[r2SCAN ΔSCF] amorphous InGaZnO₄ with a low mass density of 5.24 g cm⁻³, O atom (neighbours Ga at 1.84 Å (which has 4 O), Zn at 1.91 Å (4 O), Zn at 1.97 Å (5 O), In at 2.63 Å (4 O); H at 2.05 Å; 2.05 Å from the defect) at an O vacancy holding one H (charge -1; as H on metal; the missing O was bonded to 1 In, 2 Ga and 1 Zn; nearest metals Zn at 1.6 Å, In at 2.0 Å, Ga at 2.3 Å, In at 3.2 Å and Ga at 3.4 Å) (remark: not checked against measurements; a learned potential made the glass; it may ionize in a larger cell; metals trap two of the electrons, and in HSE06 such forms are almost never as stable as charge +1; without the cell's charged background, about 0.2 eV higher per unit of positive charge): ΔBE(O 1s) relative to the O mean in the defect-free film = -0.47 eV
[HSE06 ΔSCF] SiO₂-on-silicon system with (110) substrate orientation, O atom (bonded to 2 Si at 1.61 to 1.65 Å with an angle of 135°; 3.3 Å from the defect's centre; 0.5 Å into the amorphous SiO2 from the interface) at a Si dangling bond (backed by three Si, a centre of the Pb family) (charge 0; spin moment 1 μB; 1.0 Å into the Si from the interface) in a stack (remark: atoms' shifts narrowly missed their lab check; one small model of the interface; the mean of any spin-split line): O 1s CLS vs. mean BE inside defect-free a-SiO₂ = -1.00 eV
[r2SCAN ΔSCF on HSE06 geometries] HfO2/SiO2 on Si0.75Ge0.25(001) strained to Si, O atom (bonded to 2 Si at 1.61 to 1.65 Å with an angle of 148°; 2.2 Å from the defect's centre; 1.1 Å into the amorphous SiO2 from the Si0.75Ge0.25/SiO2 interface at the channel's upper face) at an O vacancy (charge 0; at the Si0.75Ge0.25/SiO2 interface at the channel's upper face) in a stack (remark: atoms' shifts narrowly missed their lab check; one small model of the interface; the alloy is an ordered stand-in): O 1s CLS vs. the same atom with the defect absent = -0.09 eV
[LAK ΔSCF on r2SCAN geometries] a-InGaO (In:Ga = 2:1), O atom (neighbours Ga at 1.98 Å (which has 6 O), In at 2.10 Å (6 O), In at 2.14 Å (6 O)), no defects, quench #2 (remark: not checked against measurements; a learned potential made the glass): ΔBE(O 1s) relative to the O mean in the defect-free film = -0.60 eV
[r2SCAN ΔSCF] 4H-SiC, pair made of C-site O and C-site O, 4H polytype, charge +2, on the C site with 4 Si at 1.88 to 1.90 Å, atom: O with 3 Si at 1.85 to 1.86 Å, part of the defect (remark: such values missed their lab check): ΔEB(O 1s) relative to O_C (q = +2) = -0.38 eV, O 1s initial-state CLS vs. O_C (q = +2) = -0.87 eV, final-state screening term in ΔEB(O 1s) relative to O_C(q = +2) = 0.49 eV
[HSE06 ΔSCF on r2SCAN geometries] amorphous In-Ga-Zn-O (In:Ga:Zn = 2:2:1), O atom (neighbours In at 2.08 Å (which has 5 O), In at 2.08 Å (6 O), In at 2.11 Å (5 O); 2.6 Å from the defect) at interstitial H (charge -1; as H on metal; nearest metals In at 1.9 Å, In at 2.0 Å, Ga at 2.6 Å, Ga at 3.1 Å and In at 3.1 Å) (remark: not checked against measurements; a learned potential made the glass; usually not the lowest form at this charge; without the cell's charged background, about 0.2 eV higher per unit of positive charge): ΔBE(O 1s) relative to the O mean in the defect-free film = -0.58 eV
[PBEsol ΔSCF on r2SCAN+rVV10 geometries] pristine α-Al₂O₃(0001), O atom (bonded to C, and to Al of the surface) of intact adsorbed acetic acid, areal coverage of 0.73 per square nanometer (remark: not checked against measurements; at best metastable, as a reacted form is lower; less sure, as electrons probably drifted into a level that the hole pulls down): ΔBE(O 1s) vs. O bonded to C in AcOH(g) = 0.98 eV
[r2SCAN ΔSCF on HSE06 geometries] amorphous Al₂O₃ with an amorphous HfO₂ overlayer, mean line of the regular O atoms inside the amorphous Al2O3 in a stack (remark: one small model of the interface; the band offset between the layers probably has the wrong sign): O 1s CLS vs. mean BE inside a-HfO₂ = 0.84 eV
[HSE06 ΔSCF on r2SCAN geometries] amorphous In-Ga-Zn-O (In:Ga:Zn = 1:1:2), O atom (neighbours Ga at 1.89 Å (which has 4 O), Zn at 1.99 Å (4 O), In at 2.07 Å (5 O), Zn at 2.29 Å (5 O)), no defects, quench #1 (remark: not checked against measurements; a learned potential made the glass): ΔBE(O 1s) relative to the O mean in the defect-free film = 0.20 eV
[HSE06 ΔSCF on r2SCAN+rVV10 geometries] (101) face of alpha-cristobalite SiO₂ carrying 4.9 hydroxyls per square nanometre as single silanols, O atom (bonded to C and Ti; one of 4 alike) of intact adsorbed Ti(OEt)4, areal coverage of 0.61 per square nanometer (remark: not checked against measurements): core-level O 1s binding-energy shift (relative to O bonded to C and Ti in gaseous Ti(OEt)4) = 0.29 eV
[PBEsol ΔSCF on r2SCAN geometries] bixbyite In₂O₃ (space group Ia3̄), In-site Sn, charge +1, on the In site with 6 O at 2.18 Å, atom: O with 1 Sn at 2.09 Å and 3 In at 2.17 to 2.27 Å, 2.1 Å from the defect (remark: such values missed their lab check): O 1s BE shift vs. pristine crystal = 0.64 eV
[HSE06 ΔSCF] HfO2/SiO2 on Si(001) (model 2), O atom (bonded to 2 Si at 1.68 to 1.70 Å and 1 Hf at 2.38 Å; 1.6 Å into the amorphous SiO2 from the SiO2/HfO2 interface nearest the channel's lower face) in a stack (remark: atoms' shifts narrowly missed their lab check; one small model of the interface): ΔEB(O 1s) relative to the average inside the amorphous SiO₂ on the upper channel face = 0.61 eV
[r2SCAN ΔSCF on HSE06 geometries] orthorhombic Hf₀.₅Zr₀.₅O₂(100) film on an amorphous SiO₂ substrate, O atom (bonded to 1 Si at 1.68 Å, 1 Zr at 2.06 Å and 1 Hf at 2.26 Å; 2.1 Å from the defect's centre; 0.1 Å into the amorphous SiO2 from the interface) at an O vacancy (charge -1; spin moment 1 μB; 0.3 Å into the orthorhombic Hf0.5Zr0.5O2 from the interface) in a stack (remark: atoms' shifts narrowly missed their lab check; one small model of the interface; the alloy is an ordered stand-in; the mean of any spin-split line; includes this model's interface dipole): core-level O 1s binding-energy shift (relative to the mean line inside the orthorhombic Hf0.5Zr0.5O2 without the defect) = -0.14 eV
[r2SCAN ΔSCF on r2SCAN+rVV10 geometries] amorphous HfO₂ surface at a coverage of 6.7 OH per nm², O atom (bonded to H and O, and to Hf of the surface; donating an H bond to O) of intact adsorbed H2O2, areal coverage of 0.84 per square nanometer (remark: not checked against measurements; one small patch, and a learned potential made the glass; less sure, as electrons probably drifted into a level that the hole pulls down): O 1s XPS chemical shift vs. O bonded to both H and O in the free H₂O₂ molecule = -2.64 eV, final-state (screening) part of the O 1s shift (relative to O bonded to H and O in gaseous H2O2) = -2.41 eV
[PBEsol ΔSCF on HSE06 geometries] amorphous Al2O3 on amorphous InGaZnO4, O atom (bonded to 1 Ga at 1.85 Å and 2 Zn at 1.90 to 1.95 Å; 4.6 Å from the defect's centre; 1.7 Å into the amorphous InGaZnO4 from the interface) at an O vacancy with added N (charge -1; 2.5 Å into the amorphous InGaZnO4 from the interface) in a stack (remark: atoms' shifts narrowly missed their lab check; one small model of the interface; includes a wider rearrangement of the stack): O 1s CLS vs. mean BE inside defect-free a-InGaZnO₄ = -0.65 eV, O 1s core-level shift in the initial-state approximation, relative to the average for atoms inside the amorphous InGaZnO₄ in the absence of the defect = -0.88 eV, O 1s final-state shift, referenced to the mean peak position in the interior of the pristine amorphous InGaZnO₄ = 0.23 eV
[HSE06 ΔSCF on r2SCAN geometries] hexagonal La2O3 (space group P-3m1), interstitial H, charge +1, atom: O with 1 H at 0.98 Å and 6 La at 2.72 to 3.00 Å, 1.0 Å from the defect (remark: such values missed their lab check): O 1s binding energy shift with respect to the corresponding site in the pristine bulk = 2.99 eV, O 1s core-level shift with respect to the site-averaged pristine bulk value = 2.73 eV
[HSE06 ΔSCF on r2SCAN geometries] glassy Ga₂O₃, O atom (neighbours Ga at 1.82 Å (which has 4 O), Ga at 1.83 Å (4 O), Ga at 1.85 Å (4 O)), no defects, quench #3 (remark: not checked against measurements; a learned potential made the glass): ΔBE(O 1s) relative to the O mean in the defect-free film = 0.47 eV
[PBEsol ΔSCF on r2SCAN+rVV10 geometries] bare, unpassivated (110) RuAl, O atom (bonded to S) of intact adsorbed SO2, areal coverage of 1.00 per square nanometer (remark: not checked against measurements): O 1s XPS chemical shift referenced to O bonded to S in the free SO₂ molecule after addition of the adsorbate-free surface's work function = -5.09 eV
[HSE06 ΔSCF] amorphous SiO₂ with an amorphous HfO₂ overlayer, O atom (bonded to 1 Si at 1.63 Å and 2 Hf at 2.08 to 2.22 Å; 4.7 Å from the defect's centre; 1.0 Å into the amorphous HfO2 from the interface) at an O vacancy (charge -2; 3.1 Å into the amorphous SiO2 from the interface) in a stack (remark: atoms' shifts narrowly missed their lab check; one small model of the interface): O 1s CLS vs. mean BE inside defect-free a-HfO₂ = 0.24 eV
[HSE06 ΔSCF on r2SCAN geometries] amorphous In-Ga-Zn-O (In:Ga:Zn = 1:4:1), O atom (neighbours Ga at 1.81 Å (which has 4 O), Ga at 1.85 Å (4 O), Zn at 1.99 Å (5 O)), no defects, quench #1 (remark: not checked against measurements; a learned potential made the glass): ΔBE(O 1s) relative to the O mean in the defect-free film = 0.51 eV
[LAK ΔSCF on r2SCAN geometries] a-InGaO (In:Ga = 1:2), O atom (of a hydroxyl; neighbours Ga at 1.89 Å (which has 4 O), Ga at 2.00 Å (5 O); H at 0.973 Å; 0.97 Å from the defect) at an O vacancy holding two H (charge +2; as one H on metal and a hydroxyl; the missing O was bonded to 4 Ga; nearest metals Ga at 1.8 Å, Ga at 2.0 Å, Ga at 2.2 Å, Ga at 2.2 Å and Ga at 3.3 Å) (remark: a learned potential made the glass; without the cell's charged background, about 0.2 eV higher per unit of positive charge): ΔBE(O 1s) relative to the O mean in the defect-free film = 2.08 eV
[r2SCAN ΔSCF on r2SCAN+rVV10 geometries] clean NiSi(010) slab (Miller indices referred to the Pnma cell with b shortest), O atom (in C5CrO5; bonded to C; one of 4 alike) of reacted Cr(CO)6 (split into C5CrO5 (on Ni and Si) and CO (on Ni)), areal coverage of 0.89 per square nanometer (remark: not checked against measurements; the thin slab distorts; the surface is metastable, as it has a lower form; other products may be lower): O 1s XPS chemical shift referenced to O bonded to C in the free Cr(CO)₆ molecule after addition of the adsorbate-free surface's work function = -2.67 eV, O 1s binding-energy shift excluding final-state relaxation, relative to O bound to C in gaseous Cr(CO)₆ and aligned to the vacuum level by adding the adsorbate-free work function = -0.42 eV, O 1s final-state shift (screening part only) vs. C-bonded O in Cr(CO)₆(g), after adding the adsorbate-free surface work function = -2.25 eV
[r2SCAN ΔSCF] a-InGaO (In:Ga = 1:1), O atom (neighbours Ga at 1.81 Å (which has 5 O), In at 2.06 Å (5 O), In at 2.10 Å (5 O); 2.47 Å from the defect) at interstitial H (charge -1; as H on metal; nearest metals Ga at 1.7 Å, In at 2.0 Å, Ga at 3.3 Å, In at 3.3 Å and In at 3.4 Å) (remark: not checked against measurements; a learned potential made the glass; usually not the lowest form at this charge; without the cell's charged background, about 0.2 eV higher per unit of positive charge): ΔBE(O 1s) relative to the O mean in the defect-free film = -0.68 eV
[r2SCAN ΔSCF on HSE06 geometries] Si₄O₅N₂-on-silicon system with (001) substrate orientation, O atom (bonded to 2 Si at 1.62 to 1.64 Å with an angle of 123°; 0.4 Å from the defect's centre; 1.4 Å into the amorphous Si4O5N2 from the interface) at an N vacancy (charge 0; spin moment 1 μB; 1.0 Å into the amorphous Si4O5N2 from the interface) in a stack (remark: atoms' shifts narrowly missed their lab check; one small model of the interface; the mean of any spin-split line; atoms move off their sites): O 1s CLS vs. the same atom with the defect absent = 0.85 eV